Calculated properties

CsPbTlCl₆ (P312, #149), -1% (112̄0) biaxial strain by r2SCAN -> lattice constant a 7.224 Å, lattice constant c 7.452 Å, density 3.692 g/cm³, mean distance to the nearest neighbour 2.744 Å, shortest distance from Pb to its first shell of neighbours 2.886 Å, longest distance from Pb to its first shell of neighbours 2.911 Å
Pd₆AgAu₃Sn₂ (Cm, #8) by PBEsol -> lattice constant a 8.352 Å, lattice constant b 7.595 Å, lattice constant c 6.456 Å, density 13.49 g/cm³, mean distance to the nearest neighbour 2.767 Å, β of the conventional cell 108.8 °
BaRhSbO₆ (P312, #149) by HSE06 -> lattice constant a 5.252 Å, lattice constant c 5.762 Å, density 5.526 g/cm³, mean distance to the nearest neighbour 2.032 Å
h-BN (P63/mmc) by r2SCAN+rVV10 -> lattice constant a 2.501 Å, density 2.332 g/cm³, mean distance to the nearest neighbour 1.444 Å, shortest distance from B to its first shell of neighbours 1.444 Å, longest distance from B to its first shell of neighbours 1.444 Å; vs observed: a = 2.5, c = 6.66 Å (hexagonal (h-BN)), density = 2.27 g/cm³ (h-BN)
BeMg3SeTeS2 (Cm), +1.6% uniaxial strain along [010] by r2SCAN -> lattice constant a 14.67 Å, lattice constant b 4.151 Å, lattice constant c 6.998 Å, density 3.074 g/cm³, mean distance to the nearest neighbour 2.349 Å, shortest distance from Te to its first shell of neighbours 2.502 Å
Al₂HfN₂ (C2/m, #12) by r2SCAN+D3(BJ) -> lattice constant a 5.133 Å, lattice constant b 2.970 Å, lattice constant c 7.567 Å, density 7.701 g/cm³, mean distance to the nearest neighbour 2.037 Å, mean distance from Al to its 3 nearest neighbours 1.969 Å
SrCuAsF (P4/nmm) by r2SCAN -> lattice constant a 4.101 Å, lattice constant c 8.625 Å, density 5.612 g/cm³, mean distance to the nearest neighbour 2.456 Å, shortest distance from As to its first shell of neighbours 2.429 Å, longest distance from As to its first shell of neighbours 2.429 Å
MoC (Cmcm), at 4 GPa by r2SCAN -> lattice constant a 3.014 Å, lattice constant b 9.756 Å, lattice constant c 2.978 Å, density 8.187 g/cm³, mean distance to the nearest neighbour 2.124 Å, shortest distance from Mo to its first shell of neighbours 2.124 Å; vs observed: MoC (hexagonal) at ambient pressure: density = 9.06 g/cm³
LiPbTeF (P4/nmm, #129), under 6 GPa pressure by r2SCAN -> lattice constant a 4.183 Å, lattice constant c 9.067 Å, density 7.552 g/cm³, mean distance to the nearest neighbour 2.589 Å, mean distance from the Li site to its 8 nearest neighbours 2.813 Å
ordered Sn₀.₄Ge₀.₂Si₀.₄ (R3̄m, #166), -0.8% (0001) biaxial strain by r2SCAN -> lattice constant a 4.149 Å, lattice constant c 52.11 Å, density 4.698 g/cm³, mean distance to the nearest neighbour 2.492 Å, shortest distance from Sn to its first shell of neighbours 2.587 Å, longest distance from Sn to its first shell of neighbours 2.828 Å
wolframite-type InVO₄, -0.75% (100) biaxial strain by r2SCAN -> lattice constant a 4.771 Å, lattice constant b 5.589 Å, lattice constant c 4.905 Å, density 5.838 g/cm³, mean distance to the nearest neighbour 1.830 Å, shortest distance from In to its first shell of neighbours 2.077 Å; vs observed: unstrained InVO4 (phase not stated): density = 4.61 g/cm³ (crystalline phase)
gamma''-NbNi3 (I4/mmm) by r2SCAN -> lattice constant a 3.606 Å, lattice constant c 7.415 Å, density 9.264 g/cm³, mean distance to the nearest neighbour 2.550 Å, shortest distance from Ni to its first shell of neighbours 2.550 Å, longest distance from Ni to its first shell of neighbours 2.586 Å; vs observed: a = 3.624, c = 7.406 Å (γ'' (body-centred tetragonal))
Li₂SnO₃ (Cmmm, #65) by r2SCAN -> lattice constant a 4.159 Å, lattice constant b 9.522 Å, lattice constant c 3.135 Å, density 4.830 g/cm³, mean distance to the nearest neighbour 1.981 Å, mean distance from Sn to its 6 nearest neighbours 2.073 Å; vs observed: Li2SnO3 (β, C2/c): density = 4.98 g/cm³ (single crystal, X-ray density, X-ray diffraction)
BaGaAlSe4 (P4/nbm), -0.75% biaxial strain in the (001) plane by HSE06 -> lattice constant a 8.059 Å, lattice constant c 6.256 Å, density 4.495 g/cm³, mean distance to the nearest neighbour 2.545 Å, shortest distance from Al to its first shell of neighbours 2.399 Å, longest distance from Al to its first shell of neighbours 2.399 Å
MgYGaSn (Pmmm) by r2SCAN -> lattice constant a 4.286 Å, lattice constant b 4.513 Å, lattice constant c 4.633 Å, density 5.590 g/cm³, mean distance to the nearest neighbour 3.112 Å
TiTaNi₂Si₂ (Amm2, #38) by r2SCAN -> lattice constant a 3.228 Å, lattice constant b 3.931 Å, lattice constant c 12.81 Å, density 8.221 g/cm³, mean distance to the nearest neighbour 2.485 Å